With GLLB-SC, we obtain for C14H14N4O4 in P-1 (at 4 GPa) (remark: doubtful) a hole mass (harmonic mean over directions) of 6.279 m_e. With rVV10, we obtain for triclinic C₆H₂₂Br₄N₂Sn in P1̄ a hole mass (harmonic mean over directions) of 2.234 m_e. With DFT (r2SCAN), we obtain for tetragonal Br₅ClCs₂Hf in I4mm (in the Cs₂TiClBr₅ lattice) (remark: doubtful) a hole mass (harmonic mean over directions) of 1.226 m_e. Calculations on SrPbCl6 in R-3m with r2SCAN+D3(BJ) (remark: doubtful) yield a hole mass (harmonic mean over directions) of 0.889 m_e.